First-principles data

We ran DFT-HSE06 on a neutral Vac(Co) center in TiCo₂B₄ in No. 71 (35-atom simulation cell) and found that its DOS within ~0.4 eV of E_F is 0.243 states/eV per atom. When a S(As) center (site 2 of 5) in InAl₅As₅Sb in No. 6 (1 in every 20 substituted) is calculated with DFT-PBEsol, the energy of substitution is 0.04 eV. When a (100) film of HgTlCl (about 9 Å thick (on the ordered crystal's own axes), with I for the outermost Cl) is calculated with DFT-PBEsol, the average nearest-neighbor distance is 3.089 Å, the thickness excluding van der Waals radii is 7.386 Å and the first-neighbor distance from a substitutional site to the film's host atoms is 3.228 Å. We ran rVV10 on a Hf(Ti) center in ZrTiSe₃Te in No. 156 (1 in every 4 substituted) and found that its energy of substitution is -0.40 eV. We ran BEEF-vdW on an Au(Ag) center (next to 3 Ga and 6 Sc) in ScAgGa in No. 157 (1 in every 9 substituted) and found that its DOS within ~0.4 eV of E_F is 0.610 states/eV per atom. We ran r²SCAN+SOC on Hf substituting for V (site 1 of 2) in VTaNbC3 in P3m1 (25% Hf) and found that its DOS within ~0.4 eV of E_F is 0.369 states/eV per atom. We ran mBEEF on Ga₂BP₃ in No. 8 (remark: doubtful: it includes the strain energy of another functional's geometry) and found that its formation energy from the elements is -0.29 eV per atom. We ran DFT-HSE06 on a P(S) center (site 2 of 4) in Mg₂Cd₃S₄Se in No. 44 (1 in every 20 substituted) and found that its cell length a is 4.147 Å, its unit-cell parameter b is 4.124 Å, its length of lattice vector c is 29.31 Å, its average bond length at the dopant site (4 nearest neighbors) is 2.568 Å and its ΔV_atom/V_atom is 0.221 %. We ran DFT-PBEsol on Pt7Pd2 in P-31m and found that its elastic tensor component C33 is 391.6 GPa, its elastic tensor component C44 is 58.96 GPa, its ν (Hill average) is 0.382, its longitudinal acoustic velocity (polycrystalline average) is 4.319 km/s, its polycrystalline transverse sound velocity is 1.890 km/s and its elastic Debye temperature θ_D is 258.2 K. We ran DFT-HSE06 on YGaN2 in P3m1 and found that its calculated bandgap is 2.10 eV. We ran HSE12s on BaH₄O₂Br₂(001) in No. 15 (thickness t = 15.2 Å) (remark: doubtful: it includes the strain energy of another functional's geometry) and found that its surface energy γ is 0.16 J/m². When a neutral Vac(Li) center in LiDySe₂ in No. 166 (28-atom simulation cell, with respect to the elemental phases) is calculated with DFT-PBEsol, the defect formation enthalpy ΔH_f is 2.74 eV.